Simulation summary

When Np₅US₆ [#12] is calculated with DFT (r2SCAN), the formation enthalpy is -2.02 eV per atom.
When ZnAu₂Mg₃Y₃ [#189] is calculated with DFT (r2SCAN), the N(EF) is 0.68 per eV per atom.
We ran DFT (r2SCAN) on PbCdLi₆ [#166] and found that its interband imaginary permittivity ε″ at 3 eV is 11 and its interband imaginary permittivity ε″ at 5 eV is 3.7.
When half-Heusler IrTiSb is calculated with DFT (r2SCAN), the convex hull distance ΔE_hull is 0.0 meV per atom, the cohesive energy is 5.72 eV per atom, the density is 10.4 g/cc and the formation energy with SOC is -0.925 eV per atom.
When MnSO3 [R-3] is calculated with r2SCAN+U, the mean net atomic charge of Mn from Bader analysis is 1.61 e, the mean net atomic charge of S from Bader analysis is 2.61 e and the mean net atomic charge of O from Bader analysis is -1.41 e.
We ran r2SCAN+rVV10 on TiSeS [#160] and found that its interband imaginary permittivity ε″ at 0.5 eV is 5.3, its interband imaginary permittivity ε″ at 0.75 eV is 9.9, its interband imaginary permittivity ε″ at 1 eV is 9.3, its interband imaginary permittivity ε″ at 1.25 eV is 10, its interband imaginary permittivity ε″ at 1.5 eV is 22 and its interband imaginary permittivity ε″ at 2 eV is 9.2.
When RhCo₂Hf₃ [#123] is calculated with DFT (r2SCAN), the average Bader volume of Hf is 13.9 Å3, the average Bader volume of Co is 17.8 Å3 and the average Bader volume of Rh is 21.1 Å3.
We ran r2SCAN+U on Ti₄Am₃YO₁₂ [#1] and found that its Ti–O nearest-neighbor distance is 1.96 angstrom, its Y–O nearest-neighbor distance is 2.26 angstrom and its Am–O nearest-neighbor distance is 2.42 angstrom.